Simulation summary

Task: estimate the HISS+SOC result for the (100) surface of orthorhombic indium aluminum oxide (InAlO3) in Pnma, #62 (5.2 Å slab).
Answer: calculated band gap 3.89 eV

Q: What does DFT-PBEsol give for the trigonal Co-Au-Cu-Sn compound CoAuCuSn3(10-10) surface in P-3m1, #164 (3.5 Å slab)?
A: The surface energy is 0.97 J/m2.